{"formula": "Cr2Rh9Zn", "sg": "P4/mmm, #123", "xc": "r²SCAN", "magnetic moment per atom [μ_B/atom]": 0.00}
{"formula": "K3AcU2Te6", "sg": "C2/m", "xc": "r2SCAN+rVV10", "magnetic moment per atom [μ_B/atom]": 0.50}
{"formula": "F12Tl2V3Zn", "sg": "C2/m, #12", "xc": "r2SCAN+U", "magnetic moment per atom [μ_B/atom]": 0.39}
{"formula": "Cu2NiS3", "sg": "Cc", "xc": "r²SCAN", "magnetic moment per atom [μ_B/atom]": 0.00}